Calculations on rhombohedral Hf2Mn3Ir (R-3m) with r²SCAN yield a calculated density of 12.40 g cm⁻³, a decomposition energy ΔEd (compound minus competing phases) of -43 meV/atom, a cohesive energy Ec of 5.41 eV/atom and a Fermi-level density of states of 0.72 per eV per atom.

Calculations on rhombohedral Li6PdZn2 (R-3m) with r²SCAN yield a calculated density of 3.50 g cm⁻³, a decomposition energy ΔEd (compound minus competing phases) of 22 meV/atom, a cohesive energy Ec of 2.04 eV/atom and a Fermi-level density of states of 0.32 per eV per atom.

With r²SCAN, we obtain for LiSbS2 (C2/c) a calculated density of 3.71 g cm⁻³, a decomposition energy ΔEd (compound minus competing phases) of 15 meV/atom and a cohesive energy Ec of 3.28 eV/atom.

Calculations on monoclinic Sr2CrO5 (C2/m) with r2SCAN+U yield a calculated density of 3.95 g cm⁻³ and a decomposition energy ΔEd (compound minus competing phases) of 61 meV/atom.

Calculations on hexagonal Hf2CSb (P63/mmc) with optB86b-vdW yield a calculated density of 11.83 g cm⁻³, a decomposition energy ΔEd (compound minus competing phases) of 11 meV/atom and a Fermi-level density of states of 0.46 per eV per atom.

With r2SCAN+rVV10, we obtain for tetragonal CuGaSnS4 (I-4) a calculated density of 4.19 g cm⁻³, a decomposition energy ΔEd (compound minus competing phases) of 39 meV/atom and a cohesive energy Ec of 3.87 eV/atom.

Calculations on Ba3P14 (P21/c) with r²SCAN yield a calculated density of 3.18 g cm⁻³, a decomposition energy ΔEd (compound minus competing phases) of -19 meV/atom and a cohesive energy Ec of 3.78 eV/atom.

With r²SCAN, we obtain for tetragonal Ta2Ga5 (P4/mbm) a calculated density of 9.96 g cm⁻³, a decomposition energy ΔEd (compound minus competing phases) of 8 meV/atom, a cohesive energy Ec of 4.50 eV/atom and a Fermi-level density of states of 0.33 per eV per atom.

Calculations on trigonal CuMn2F9 (P-3m1) with r2SCAN+U yield a calculated density of 3.50 g cm⁻³, a decomposition energy ΔEd (compound minus competing phases) of 33 meV/atom and a Fermi-level density of states of 0.13 per eV per atom.

Calculations on rhombohedral Ag2ZrTeO6 (R-3) with r²SCAN yield a calculated density of 7.16 g cm⁻³, a decomposition energy ΔEd (compound minus competing phases) of 2 meV/atom and a cohesive energy Ec of 4.67 eV/atom.

Calculations on rhombohedral BaRh12Si6 (R-3m) with r²SCAN yield a calculated density of 8.75 g cm⁻³, a decomposition energy ΔEd (compound minus competing phases) of -24 meV/atom, a cohesive energy Ec of 5.79 eV/atom and a Fermi-level density of states of 0.51 per eV per atom.

Calculations on triclinic Li3MnNb4O12 (P1) with r²SCAN yield a calculated density of 4.88 g cm⁻³, a decomposition energy ΔEd (compound minus competing phases) of 35 meV/atom, a cohesive energy Ec of 6.08 eV/atom and a Fermi-level density of states of 0.21 per eV per atom.